| Compound | Symmetry | Functional | Shear modulus (Hill average) [GPa] | Young's modulus (Hill average) [GPa] | Elastic constant C11 [GPa] | Elastic constant C12 [GPa] | Elastic constant C13 [GPa] | Elastic constant C33 [GPa] |
|---|---|---|---|---|---|---|---|---|
| Pd5Co2Sn | I4/mmm | MACE-MPA-0 (machine-learned potential) | 55.96 | 149.8 | 208.8 | 130.2 | 129.7 | 192.1 |